DFT results

We ran PBE on FeCoNi2B2 (space group Fmm2) and found that its distance from B to its farthest first-shell neighbor is 2.164 Å.